DFT results

| Formula | Space group | System | Theory | Remark | Surface energy [J/m²] | measured |
|---|---|---|---|---|---|---|
| (0001) α-quartz silica surface | - | 9.2 Å thick layer | PBE+D3(BJ) | doubtful: it includes the strain energy of another functional's geometry | 2.25 | SiO2 (quartz, P3121): mean surface energy 0.78 J/m² (powder) |
| (110) Li3Cd surface | Fm-3m | 4.7 Å thick layer | PBE+D3 | doubtful: it includes the strain energy of another functional's geometry | 0.86 | - |
| scandium tantalate (ScTaO4) | C2/m | (001)-oriented surface, 19.5 Å thick layer | MACE-MPA-0 (machine-learned potential) | - | 0.62 | - |
| (10-10) anti-CdI2-type dititanium oxide surface | - | 10.3 Å thick layer | DFT-LDA | - | 3.09 | - |
| silver selenide (Ag2Se) | Cmcm | (010)-oriented surface, 7.8 Å thick layer | GGA-PBE | doubtful: it includes the strain energy of another functional's geometry | 0.11 | - |
| (110) β-gallium nitride surface | - | 9.6 Å thick layer | GGA-PBEsol | doubtful: it includes the strain energy of another functional's geometry | 2.01 | - |
| (11-20) CdZnO2 surface | R3m | 10.0 Å thick layer | DFT-LDA | - | 0.88 | - |
| (001) HfTi4N5 surface | Immm | 15.3 Å thick layer | GGA-PBE | - | 2.61 | - |
| (111) fcc ruthenium surface | - | 15.4 Å thick layer | PET-OMAD-S (machine-learned potential) | - | 2.47 | - |
| HfTaNbC3 | Imm2 | (100) surface, 9.5 Å film | r2SCAN meta-GGA | - | 3.54 | - |
| CuPt-ordered GaInAs2 | R3m | (11-20) surface, 6.2 Å film | GGA-PBEsol | - | 0.62 | - |
| (10-10) α-nickel(II) sulfide surface | P63/mmc | 5.9 Å thick layer | PET-OMat-S (machine-learned potential) | - | 0.36 | - |
| (11-20) YTaC2 surface | R-3m | 6.5 Å thick layer | r2SCAN meta-GGA | - | 2.37 | - |
| (111) β-MgPd3 surface | - | 6.8 Å thick layer | EAM (force field) | - | 1.09 | - |
| rock-salt HfN | Fm-3m | (001) surface, 6.8 Å film | r2SCAN meta-GGA | - | 1.63 | - |
| (100) WTiO4 surface | I-4m2 | 7.9 Å thick layer | CHGNet 0.3.0 (machine-learned potential) | - | 0.48 | - |